Simulation summary

DFT (r2SCAN) gives Sm$_{2}$Ru$_{5}$Ga$_{9}$ (space group I4/mmm) a mean interband ε2 from 800 to 2500 nm of 21.
DFT (r2SCAN) gives Ca$_{3}$ScZn$_{4}$ (space group P4/mmm) an energy of formation of -0.26 eV per atom.